Computed values

## cubic NiAl intermetallic (Pm-3m, no. 221), in hydrostatic tension
DFT (r2SCAN) results
remark: past the first instability in r2SCAN
change in volume at 10% average linear strain: 33.1 %
change in volume at 12% average linear strain: 40.5 %
change in volume at 14% average linear strain: 48.2 %
change in volume at 16% average linear strain: 56.1 %
change in volume at 18% average linear strain: 64.3 %
change in volume at 20% average linear strain: 72.8 %

## hexagonal La2O3, H at an interstitial site (H_i), charge 0, spin 1/2, about D3d symmetry, nucleus: La with 7 O at 2.35 to 2.75 Å, 4.81 Å from the atom with the most spin, mean of 6 alike
DD-PBE0 on HSE06 geometries results
remark: this charge is never the stable one
Voronoi spin population of the atom: 0.004 electrons

## HF2⁻ attack on a Si(OH)3-OSiH3 cluster representing SiO2 with Si–O bond rupture in aqueous medium, 2 further explicit waters, etchant at 1 mol/L, associative path
r²SCAN-D4/SMD//B3LYP-D4 results
remark: this method missed its lab check
G_rel of the product complex (25 °C, reference: infinitely separated reactants): -4.6 kJ/mol

## Ag substituting for one Al atom at a depth of 2.8 Å in Al-terminated RuAl(100)
BEEF-vdW on rescaled rev-vdW-DF2 geometries results
remark: the same calculation in rev-vdW-DF2 missed its lab check on pure metals
substitution energy of Ag for Al relative to bulk Ag and bulk Al: 3.24 eV
solute segregation energy (zero at the corresponding site 5.8 Å deep, negative where this site is more stable): -0.34 eV

## the reaction Ti(NH)Cl2* → TiCl2* + NH* on N/Ti-terminated TiN(100)
optB88-vdW//rev-vdW-DF2 results
remark: the same calculation in rev-vdW-DF2 missed its lab check; the barrier may be too low, as DFT didn't follow the whole path
activation energy from the adsorbed reactant: 2.56 eV

## unsupported (110) nanosheet comprising 8 cationic layers of orthorhombic Pca21-ZrO2, polar axis c, with 3 NH3 taken up on each face per 37 Å² cell
r²SCAN+rVV10 results
remark: not checked against measurements; some molecules are loosely bound and turn easily; sensitive to the arrangement of H
absolute vacuum-level difference between the two surfaces: 0.00 eV
ΔIP vs. bare film (bulk VBM reference, mean of both surfaces): -0.67 eV

## bare monoclinic HfO2(001), surface Hf atom (bonded to 6 O; 0.9 Å below the adsorbate-free surface's top heavy atom) beside reacted HCl (split into Cl (on Hf) and H (on O)), coverage 0.95 per nm²
PBEsol ΔSCF on r²SCAN+rVV10 geometries results
remark: its lab check passed, but had no case like this; the surface is metastable, as it has a lower form; other products may be lower; less sure for a transition metal in a compound
Hf 4f7/2 core-level shift with respect to the substrate line: 0.06 eV

## gas-phase dissociation MoCpH → MoCp + H
B2GP-PLYP-D3(BJ)//ωB97X-D3(BJ) results
remark: not checked against measurements; a ground state's spin is unsure
bond cleavage energy at 0 K: 3.18 eV

## the gas-phase reaction NF2Cl → NF2 + Cl
a collision-limit estimate on ωB97M-V//PBE0-D3(BJ) results
remark: not checked against measurements
log10 of an upper bound on the high-pressure rate constant in s⁻¹ at 200 °C: 0.4
log10 of an upper bound on the high-pressure rate constant in s⁻¹ at 300 °C: 3.2
log10 of an upper bound on the high-pressure rate constant in s⁻¹ at 400 °C: 5.2

## rutile cell of 8 TiO2 formula units with 1 Ti replaced with Mg and 1 O atom removed, lowest arrangement found, (110) film at 0% biaxial strain, space group Cm, the ideal rutile cell's axes a ≤ b
r²SCAN+rVV10 results
remark: not checked against measurements; for one orientation of the dopants
cell parameter a: 4.599 angstrom
unit cell parameter b: 4.599 angstrom
cell parameter along the c axis: 2.982 angstrom
V per formula unit: 31.53 Å³
max. cell-angle deviation from 90°: 1.5 deg

## B(ads) on the Al-terminated (110) face of Al3Ta, 1.4 B atoms/nm², most stable site
rev-vdW-DF2 results
maximum host-atom displacement Δr_max: 0.18 angstrom
lattice distortion energy of the host: 0.28 eV

## fluorosilicate glass (SiOF) with 7% F (modelled as Si36F8O68), reaction Si-O + H2 → Si-H + H-O of one molecule with one Si-O bond, at one 1.62 Å bond picked as typical, with the attacked Si bonded to 4 O, and the leaving O to 2 Si at an angle of 150° to the bond, before the molecule comes
r²SCAN+rVV10 results
remark: the glass is a bond-switching model
QTAIM charge of the attacked Si center: 3.28 e
atoms-in-molecules (AIM) net charge of the leaving oxygen: -1.64 e

## gaseous B2Cl4⁺, doublet, cation of: diboron tetrachloride
ωB97X-D3(BJ) results
partial charge per Cl atom (Hirshfeld): 0.16 e
partial charge per B atom (Hirshfeld): 0.18 e
Hirshfeld spin population ρ_spin of each Cl: 0.14
Hirshfeld spin population ρ_spin of each B: 0.22

## a-SiO2 slab with 4.1 surface OH per nm², reaction OH* + nPrCOOH → C4H7O2* + H2O (nPrCOOH = butanoic acid), 1.45 nm² cell
r²SCAN+rVV10 results
remark: one patch of a glass that a learned potential made; the slab has a lower form
transition-state Bader charge of the reacting Si atom: 3.36 e
transition-state Bader charge of the reacting H atom: 0.66 e

## bare Ru(0001), reaction Ta(NMe2)5 → C10H29N5Ta* + H* (by C-H scission; Ta(NMe2)5 = pentakis(dimethylamido)tantalum) at a full inhibitor layer of bis(dimethylamino)dimethylsilane (bound by SiMe2(NMe2)2 → SiC6H17N2* + ½ H2; 1.9 per nm²), 1.57 nm² cell
r²SCAN+rVV10 results
remark: not checked against measurements; an unconfirmed saddle; the inhibitors move aside, over an unknown barrier
transition-state energy relative to the separated reactants: 1.10 eV
Ea from the adsorbed state: 1.82 eV
ΔETS, inhibited minus uninhibited surface, each at its best site: 3.24 eV

## gas-phase reaction TaCl2 → TaCl + Cl
CCSD(T)//PBE0-D3(BJ) results
remark: a ground state's spin is unsure; spin-orbit coupling is treated only roughly; a large T1 diagnostic; the program warned about an electronic state
bond strength as the dissociation enthalpy at T = 298 K: 534.5 kJ/mol